| Compound | Space group | Case | Method | Remark | Result |
|---|---|---|---|---|---|
| wurtzite GaN with Lu on 8.33% of the cation sites | - | (0001) film at -3% biaxial strain, one quasi-random Ga44Lu4N48 cell, uniform polarization reversal through the layered hexagonal structure | LDA | not checked against measurements | switching barrier 639.3 meV per formula unit; energy of the reversed state relative to the start, with the dopants left in place 0.0 meV per formula unit; spontaneous polarization (half the charge switched along c) 144.8 μC/cm² |
| reaction PbF4(g) + e⁻ → PbF3⁺(g) + F⁻(g) + e⁻ | - | - | CCSD(T)//ωB97X-D3(BJ) | not checked against measurements | thermochemical threshold energy at 0 K 10.60 eV |
| amorphous 1:1:2 indium-gallium-zinc oxide | - | O atom (neighbours Ga at 1.82 Å (which has 4 O), Zn at 1.93 Å (4 O), In at 2.04 Å (5 O)), defect-free, melt-quenched sample 5 | HSE06 ΔSCF on r²SCAN geometries | not checked against measurements; a learned potential made the glass | core-level O 1s binding-energy shift (relative to its element's mean in the defect-free film) -0.46 eV |
| gaseous SbI2⁻ | - | triplet, anion of: antimony diiodide | ωB97X-D3(BJ) | a ground state's spin is unsure | Hirshfeld charge on the Sb atom -0.02 e; Hirshfeld charge on each I atom -0.49 e; Hirshfeld spin population on the Sb atom 1.75; Hirshfeld spin population on each I atom 0.13 |
| alpha-quartz SiO2 | P3221 | Zr on Si's site, charge -1, spin 1/2, about C2 symmetry, nucleus: Zr with 4 O at 2.00 to 2.02 Å, part of the defect and with the most spin | HSE06 | hardly checked against measurements for such a metal; a lower, rearranged state exists; much of the isotropic part may be the PAW potential's error; the isotropic part is numerically unsure by about 3 MHz; the orbital term is left out, and may be large; the isotropic part lacks core polarization | principal ⁹¹Zr hyperfine value (smallest in size) -283 MHz; principal ⁹¹Zr hyperfine value (middle in size) -287 MHz; principal ⁹¹Zr hyperfine value (largest in size) -304 MHz |
| NH2NH(ad) → NHNH(ad) + H(ad) on β-Mo2N(001) (Mo/N-terminated) | - | - | rev-vdW-DF2 | this method missed its lab check | activation barrier from the adsorbed reactant 0.77 eV |
| amorphous 2:1:3 indium-gallium-zinc oxide | - | O atom (bonded to 1 In, 1 Ga and 1 Zn; 3.57 Å from the defect) at an O vacancy (charge +2; the missing O was bonded to 2 In and 2 Zn; nearest metals Zn at 2.5 Å, Zn at 2.5 Å, In at 2.5 Å, In at 3.0 Å and Zn at 3.1 Å) | LAK on r²SCAN geometries | such values missed their lab check; a learned potential made the glass | quadrupole coupling C_Q of ¹⁷O 4.49 MHz |
| low-density amorphous InGaZnO4 (5.53 g/cm³) | - | In atom (with a share of the trapped electrons; neighbours O at 2.15, 2.22, 2.32 and 2.33 Å; nearest metal In at 2.92 Å; 2.92 Å from the defect) at interstitial H (charge -1; as a hydroxyl; nearest metals In at 2.5 Å, In at 2.7 Å, Zn at 2.7 Å, In at 2.7 Å and In at 2.9 Å) | r²SCAN ΔSCF | not checked against measurements; a learned potential made the glass; metals trap two of the electrons, and in HSE06 such forms are almost never as stable as charge +1; includes a lasting rearrangement of the glass; without the cell's charged background, about 0.2 eV higher per unit of positive charge | core-level In 3d binding-energy shift (relative to its element's mean in the defect-free film) -0.20 eV |
| gaseous BMe2(OAc) | - | name: (acetato)dimethylborane | PBE0-D3(BJ)//ωB97X-D3(BJ) | not checked against measurements; the ion is at best metastable; a dipole-bound anion wouldn't show in this basis | adiabatic electron affinity -0.28 eV |
| Sc,Nb:HfO2, orthorhombic Pbcn, 6.25% Sc + 6.25% Nb on cation sites | - | fully relaxed, single Hf28Sc2Nb2O64 SQS | HSE06 on r²SCAN+rVV10 geometries | not checked against measurements | calculated band gap (counting any defect levels) 5.18 eV |
| rhombohedral AlF3 | - | oxygen at an interstitial site | HSE06 | a lower state may be missing; the host's gap may be too narrow; this method missed its lab check | transition level above valence band (+1/0) 1.99 eV; transition level below conduction band (+1/0) 8.54 eV; transition level above valence band (0/-1) 6.24 eV; transition level below conduction band (0/-1) 4.30 eV |
| the reaction CF2O* → CF2* + O* on Rh(211) | - | - | optB88-vdW//rev-vdW-DF2 | the same calculation in rev-vdW-DF2 missed its lab check | activation barrier from the adsorbed reactant 0.85 eV; energy of the transition state relative to the gas-phase reactant -0.05 eV |
| SiH* on Si-terminated tetragonal WSi2(112) | - | lateral cell area: 1.24 nm² | RPBE//rev-vdW-DF2 | not checked against measurements; the surface itself rearranges; lies above a mixture of thinner and denser layers in rev-vdW-DF2; may be far too high, as forms that rebuild the surface were set aside | mean formation energy per adsorbate (7.2 per nm², against SiH4(g) and H2(g)) 0.05 eV |
| polar o-ZrO2 with 3.12% of the cations replaced by Ti | - | unstressed, one Zr31TiO64 special quasi-random structure, single-domain, long axis labelled 1, positive 3 along the polarization relative to the fluorite parent phase | r²SCAN+rVV10 | not checked against measurements | elastic constant C44 86 GPa; elastic constant C55 84 GPa; elastic constant C66 124 GPa |
| gas-phase protolysis Pt(acac)2 + HI → Pt(acac)I + Hacac | - | Hacac: acetylacetone (enol), acac: acetylacetonate | transition-state theory with Eckart tunneling on ωB97M-V//ωB97X-D3(BJ) | this method missed its lab check on rates | log10 of the rate constant in cm³ molecule⁻¹ s⁻¹ (100 °C, high-pressure limit) -26.2; log10 of the rate constant in cm³ molecule⁻¹ s⁻¹ (200 °C, high-pressure limit) -23.4; log10 of the rate constant in cm³ molecule⁻¹ s⁻¹ (300 °C, high-pressure limit) -21.6; log10 of the rate constant in cm³ molecule⁻¹ s⁻¹ (400 °C, high-pressure limit) -20.4 |
| aqueous conversion of [Ge(HO2)(OH)5]²⁻ (octahedral, singlet, ligand bound by 1 O, protonated at O) to [GeO(HO2)(OH)3]²⁻ (trigonal bipyramidal, singlet, ligand bound by 1 O, protonated at O) | - | balanced by liquid water; ligand, in any protonation state: peroxide | r²SCAN-D4/SMD//B3LYP-D4 with no outer waters | not checked against measurements | standard Gibbs energy change at 25 °C 18.5 kJ/mol |
| aqueous cleavage of the Sn-O bond of Sn(OH)3-OGa(OH)2(H2O) (a cluster model of an oxide of In, Ga, Zn or Sn, such as IGZO or ITO) by H3PO4 | - | extra explicit waters: 3, etchant: 1 M, path: new group binds to the metal first | LC-ωPBE-D3(BJ)/SMD//B3LYP-D4 | this method missed its lab check; rough, as its top isn't a saddle; the metal has fewer neighbors than in many solids, so may react far more easily than its film; the metal may hold too few waters; ωB97M-V's barriers on metals are below measured ones; forms with a further bridge, which can be much lower, were left out | Gibbs energy barrier at 25 °C (largest rise from the reactants or any minimum reached first) 57.3 kJ/mol; log10 of the Eyring rate per bond in s⁻¹ (25 °C, 1 mol/L of etchant) 2.8 |
| free-standing (110)-cut membrane of rutile-structured TiO2 (P42/mnm) comprising 4 cationic layers | - | 2×1 slab, coverage of 2 HCl per 38 Å² on each face | r²SCAN+rVV10 | not checked against measurements; these methods wrongly put other TiO2 phases below rutile | energy relative to the bulk rutile (P42/mnm) phase and free HCl at 0 K -25.8 meV per cation |
| aqueous cleavage of the Si-O bond of Si-OH at a corner of the cage Si4O6, whose other corners bear H (a cluster model of SiO2) by HF with H3O⁺ | - | associative reaction path, 1 M etchant as a preformed complex, 3 added explicit waters | ωB97M-V/C-PCM//B3LYP-D4 | this method missed its lab check; in ωB97M-V/SMD it lies below a neighboring minimum, so is no barrier from that side | Gibbs energy of the second transition state relative to the separated reactants (H transfer, 25 °C) 48.0 kJ/mol |
| isolated system of one neutral hydrogen atom and one neutral gold atom | - | head-on approach along the lowest potential curve found, at the stated c.m. energy | scalar-relativistic PBE0 | not checked against measurements | distance of closest approach (at 1 eV) 1.100 Å; distance of closest approach (at 3 eV) 1.039 Å; distance of closest approach (at 10 eV) 0.910 Å; distance of closest approach (at 30 eV) 0.744 Å; distance of closest approach (at 100 eV) 0.545 Å; distance of closest approach (at 300 eV) 0.3764 Å |
| gas-phase dissociative ionization e⁻ + YCl2(OMe) → YCl(OMe) + Cl⁺ + 2 e⁻ | - | - | CCSD(T)//ωB97X-D3(BJ) | not checked against measurements | thermochemical threshold energy at 0 K 18.20 eV |
| F-terminated wurtzite ZnO(10-10) with 11.9 F/nm² | - | top Zn atom (originally bonded to 4 F and 1 O) carrying 1 Br (the surface has 1 F fewer), A = 1.34 nm² per surface cell | r²SCAN+rVV10 | the surface is metastable, as it has a lower form | Bader charge of the Zn atom 1.33 e; outward displacement of the Zn atom 0.05 Å; length of the Zn atom's shortest bond to the surface 1.94 Å; number of the Zn atom's remaining bonds to the surface 4 |
| aqueous cleavage of the Si-O bond of Si(CH2SiH3)(OH)2-OSiH3 (a cluster model of a low-k film or a silane's monolayer) by H3PO4 | - | extra explicit waters: 3, etchant: 1 M, mechanism: associative | ωB97M-V/SMD//B3LYP-D4 | this method missed its lab check | gas-phase electronic part of the Gibbs energy barrier at 25 °C -27.0 kJ/mol; continuum solvation part of the Gibbs energy barrier at 25 °C 47.0 kJ/mol; zero-point part of the Gibbs energy barrier at 25 °C 3.5 kJ/mol; thermal enthalpy part of the Gibbs energy barrier at 25 °C -6.2 kJ/mol; entropic (-TΔS) part of the Gibbs energy barrier at 25 °C 71.2 kJ/mol |
| amorphous ZrO2 film on amorphous Al2O3 | - | Al atom (bonded to 5 O at 1.79 to 2.04 Å; 1.7 Å from the defect's centre; 2.0 Å into the amorphous Al2O3 from the interface) at an O vacancy (charge +2; 0.3 Å into the amorphous Al2O3 from the interface) in a stack | HSE06 ΔSCF | atoms' shifts narrowly missed their lab check; one small model of the interface; includes a wider rearrangement of the stack; atoms move off their sites; the defect has rebonded away from its first site; the frozen core made Al's shifts 12% off in test molecules; not converged with the cell's size | core-level Al 2p binding-energy shift (relative to the same atom without the defect) 0.37 eV |
| GaCl3 adsorbed on hydroxylated β-Ga2O3(010), with 5.8 terminal OH and 5.8 bridging OH per nm² | - | coverage 0.73 per nm², intact | r²SCAN+rVV10 | - | deformation energy of the surface 0.57 eV; deformation energy of the adsorbate 0.45 eV; interaction energy of the deformed adsorbate and surface -2.99 eV; nonlocal dispersion term of the adsorption energy -0.39 eV; zero-point energy change on adsorption 0.03 eV; highest harmonic wavenumber of the adsorbate 417 cm-1 |
| Mo(c-CCHCHCHCHCH)(C6H6)* → Mo(C6H6)* + c-CCHCHCHCHCH* on Mo(110) | - | - | harmonic transition-state theory on RPBE//rev-vdW-DF2 | the barrier may be too low, as DFT didn't follow the whole path; the barrier may be far too high, as the path may not begin at the reactant's lowest pose | log10 of the forward rate constant in s⁻¹ (200 °C) 8.3; log10 of the forward rate constant in s⁻¹ (300 °C) 9.3; log10 of the forward rate constant in s⁻¹ (400 °C) 9.9; log10 of the backward rate constant in s⁻¹ (300 °C, per site at unit coverages) 12.0 |
| gas-phase DEA reaction HNC + e⁻ → CN⁻ + H | - | parent molecule: hydrogen isocyanide | ωB97M-V//ωB97X-D3(BJ) | not checked against measurements | thermochemical threshold energy at 0 K 0.94 eV |
| Si(111) with a monolayer of Cl (one on each outermost Si atom) | - | etch step (*Si)3SiCl + MeOH(g) → (*Si)3Si(OCH3) + HCl(g) (MeOH replacing Cl), 1.15 nm² slab model | HSE06-D3(BJ)//r²SCAN+rVV10 | r2SCAN+rVV10 missed its lab check on barriers | activation barrier (from the adsorbed state) 1.76 eV; transition-state energy (relative to the separated reactants) 1.58 eV; reverse barrier (from the adsorbed products) 1.62 eV; overall barrier (largest rise from any state to a later one, desorption included) 1.76 eV |
| Si-Ge bond breaking by HF(aq) in SiGe modeled as a SiH(GeH3)(SiH3)-GeH3 cluster | - | extra explicit waters: 3, etchant: 1 M, mechanism: associative | ωB97M-V/SMD//B3LYP-D4 | this method missed its lab check; in ωB97M-V/SMD it lies below a neighboring minimum, so is no barrier from that side | Gibbs energy of the first transition state relative to the separated reactants (Si-F forms and 2 H transfers, 25 °C) 78.6 kJ/mol; Gibbs energy of the third transition state relative to the separated reactants (H transfer, 25 °C) 91.0 kJ/mol |
| SiCl2I2 on the Si-terminated PtSi(011) surface (axes b < a < c) | - | - | rev-vdW-DF2 | this method missed its lab check on binding energies; a pose with a barely broken bond is lower; some starts fell apart, so it may be short-lived | harmonic free energy of adsorption at 10 Pa (200 °C) 0.75 eV; harmonic free energy of adsorption at 10 Pa (300 °C) 1.02 eV; harmonic free energy of adsorption at 10 Pa (400 °C) 1.28 eV |
| reaction Al(N(CH3)2)* → Al* + N(CH3)2* on Al-terminated θ-CuAl2(001) | - | - | rev-vdW-DF2 | this method missed its lab check | activation barrier from the adsorbed reactant 0.58 eV |
| wz-CoO(0001) with 5.7 bridging OH nm⁻², as a model of the native oxide on cobalt | - | reaction Ru(EtCp)2 → C14H17Ru* + H* (by C-H scission; Ru(EtCp)2 = bis(ethylcyclopentadienyl)ruthenium) at a full inhibitor layer of butanethiol (bound by BuSH + OH* → C4H9S* + H2O; 5.7 per nm²), less one molecule per cell,, slab cell with a surface area of 1.40 nm² | optB88-vdW//r²SCAN+rVV10 | not checked against measurements; from a constrained structure, not a true saddle; this method nearly closes the oxide's gap | transition-state energy (relative to the separated reactants) 2.52 eV; activation barrier (from the adsorbed state) 3.33 eV; shift of the transition-state energy by the inhibitor (inhibited less uninhibited surface, each at its best site) 2.55 eV |